Computed values

With ωB97X-D3(BJ), we obtain for the product complex of the gas-phase ligand exchange Nb((CH3)3CN)(N(CH3)2)3 + AlH(CH3)2 → NbH((CH3)3CN)(N(CH3)2)2 + Al(N(CH3)2)(CH3)2 (spin-zero state) a Nb-N distance (bond that the reaction breaks) of 2.26 Å, a Nb-N Mayer bond order (bond that the reaction breaks) of 0.51, a Al-H distance (bond that the reaction breaks) of 4.18 Å, a Al-H Mayer bond order (bond that the reaction breaks) of 0.00, a Nb-H distance (bond that the reaction forms) of 1.81 Å and a Nb-H Mayer bond order (bond that the reaction forms) of 0.92.

Calculations on the reaction O-H* + MgCp2 → O-Mg(C5H5)* + CpH (first ligand exchange) on hydroxylated α-Al2O3(0001), with 5.1 terminal OH and 5.1 bridging OH per nm² (1.37 nm² cell) with rev-vdW-DF2//r²SCAN+rVV10 (remark: not checked against measurements) yield a reaction energy (from the separated reactants to the separated products, at the best site found) of -1.84 eV.

With rev-vdW-DF2 with spin-orbit coupling, we obtain for an antiparallel bilayer of Sb2Te3 in AbCaB CbAcB stacking (stacking listed bottom to top, anions in uppercase) (remark: not checked against measurements; rough, as the gap is nearly or fully closed) a valence band maximum relative to the vacuum above (at 0.08 of the way from Γ to K) of -4.819 eV, a share of the valence band maximum on layer 1 from the bottom of 52 %, a share of the valence band maximum on layer 2 from the bottom of 48 %, a conduction band minimum relative to the vacuum above (at Γ) of -4.693 eV, a share of the conduction band minimum on layer 1 from the bottom of 60 % and a share of the conduction band minimum on layer 2 from the bottom of 40 %.

With PBEsol on HSE06 geometries, we obtain for As_Ge–F_O in rutile GeO2 (charge +1, spin 1/2, about Cs symmetry, nucleus: O with 2 Ge at 1.86 to 1.94 Å and 1 As at 1.94 Å, 1.94 Å from the atom with the most spin) (remark: this charge is never the stable one) an isotropic ¹⁷O hyperfine coupling a of -105 MHz, an axial ¹⁷O hyperfine coupling b (A∥ = a + 2b) of -18.5 MHz, a quadrupole coupling eQVzz/h of ¹⁷O of 8.76 MHz and a net spin on the atom (in its Voronoi cell) of 0.118 electrons.

Calculations on an O atom (bonded to H and C, and to Pd of the surface) of intact adsorbed EtOH on pristine palladium (111) substrate (at a coverage of 0.95/nm²) with PBEsol ΔSCF on r²SCAN+rVV10 geometries (remark: not checked against measurements) yield a core-level O 1s binding-energy shift (relative to O bonded to H and C in gaseous EtOH, after adding the adsorbate-free surface's work function) of -1.16 eV.

With r²SCAN on r²SCAN+rVV10 geometries, we obtain for 2H-MoTe2 (P63/mmc) with Sb on 2.08% of the Te sites (5.4×10²⁰ cm⁻³) (bulk layered crystal, periodic array of neutral dopants, at the undoped r2SCAN+rVV10 lattice, no spin-orbit coupling) (remark: the same calculation in HSE06 missed its lab check) a computed change in the band gap on doping (between the host-like band edges) of -0.053 eV.

Calculations on the reaction Ni(tmeda)* → Ni* + tmeda* on Ni/Si-terminated NiSi(010) (axes b < a < c) (tmeda: tetramethylethylenediamine) with optB88-vdW//rev-vdW-DF2 (remark: this method puts whole depositions too far uphill) yield a reaction energy (each species adsorbed separately) of 0.35 eV.

Calculations on a 6-atom W cluster on bare hexagonal La2O3(0001) (no reaction with the surface) with r²SCAN+rVV10 (remark: this method missed its lab check; rests on an intact structure that is metastable against reacting with the surface; the flat form isn't level) yield an energy of the heaped or upright form less the flat-lying form of -0.87 eV.

Calculations on the band of the O-H stretch of weakly hydrogen-bonded OH bonded to Hf and Si (one mode per cell) at the reacting site after the step O-HfCl3* + H2Se → O-HfCl2(SeH)* + HCl (earlier: HfCl4 binds at O-H and loses Cl as HCl) on α-cristobalite SiO2(101) with 4.9 single silanols per nm² (1.6 nm² cell) with PBEsol (remark: the product may have lower forms) yield a mean length of the stretching bonds of 0.997 Å.

Calculations on a surface Ga atom (bonded to 3 As, and to O of the adsorbate; 0.6 Å below the adsorbate-free surface's top heavy atom) beside intact adsorbed MeOH on In0.5Ga0.5As(110) (clean surface) (at a coverage of 0.69/nm²) with r²SCAN ΔSCF on r²SCAN+rVV10 geometries (remark: its lab check passed, but had no case like this; the alloy is an ordered stand-in) yield a core-level Ga 2p3/2 binding-energy shift (relative to the substrate's own line) of 0.14 eV, an initial-state part of the Ga 2p3/2 shift (relative to the substrate's own line) of -0.18 eV and a final-state (screening) part of the Ga 2p3/2 shift (relative to the substrate's own line) of 0.32 eV.

Calculations on perovskite (SrZrO3)_8 containing 1 substitutional C at Zr positions (stress-relaxed, space-group P1, pseudocubic cell edges a ≤ b ≤ c) with r²SCAN+rVV10 (remark: this method missed its lab check) yield a soft-mode frequency along a of 237 cm-1, a soft-mode frequency along b of 213 cm-1, a soft-mode frequency along c of 210 cm-1, a soft-mode share of the ionic permittivity along a of 0.09, a soft-mode share of the ionic permittivity along b of 0.11 and a soft-mode share of the ionic permittivity along c of 0.10.

Calculations on one triplet O2 molecule in a-SiOₓ (x = 1.5, Si44O66 model) (most stable site in a single supercell, center 2.99 Å from the nearest unperturbed host atom, shortest guest–host distance d(O–O) = 2.93 Å) with rev-vdW-DF2 on r²SCAN+rVV10 geometries (remark: not checked against measurements; the glass is a bond-switching model; the search can miss sites where the gas takes an electron or reacts) yield a solution energy (from the free gas, negative if bound) of -0.27 eV.

With HISS, we obtain for the O interstitial near the amorphous HfO2/monolayer MoS2 interface (at a depth of 5.5 Å in amorphous HfO2 from interface 1, bonded to 1 Hf + 1 O for q = +1 and to 3 Hf for q = -2) (remark: one site in one model; includes a wider rearrangement of the stack; the defect moves or rebonds away from this site; its depth differs with its charge; the same calculation in HSE06 missed its lab check) an effective correlation energy U (charge 0) of 1.57 eV and an effective correlation energy U (charge -1) of -0.50 eV.

Calculations on Sc_Mg–Ti_Mg in rock-salt MgO (global-minimum configuration found for each charge state) with DD-r²SCAN (remark: not checked against measurements) yield a relaxation volume (charge 0) of 9.1 Å³.

Calculations on the reaction Ga* + F* + NH3(g) → Ga(NH2)* + HF(g) at a top Ga atom (originally bonded to 3 F and 2 O) on fluorinated β-Ga2O3(010) with 11.6 F/nm² (A = 1.37 nm² per surface cell) with HSE06-D3(BJ)//r²SCAN+rVV10 (remark: not checked against measurements; the surface is metastable, as it has a lower form) yield a reaction energy of the ligand's uptake of -0.59 eV.

With LDA, we obtain for BaTiO3 perovskite (2 N_O + 1 O vacancy per 8 f.u.) (lowest-energy config. found, stress = 0, SG P1, pseudocubic a ≤ b ≤ c, single domain, 0 K, const. strain) (remark: the same calculation in r2SCAN+rVV10 missed its lab check; the cell is polar, so this may be a frozen ferroelectric's response) a permittivity between fields of ±1 MV/cm (along a) of 140, a polarization induced by 1 MV/cm (along a, in the stiffer sense) of 11.48 μC/cm², an energy density stored at 1 MV/cm (along a, in the stiffer sense) of 4.36 J/cm³, a polarization induced by 1 MV/cm (along a, in the softer sense) of 13.12 μC/cm² and an energy density stored at 1 MV/cm (along a, in the softer sense) of 4.46 J/cm³.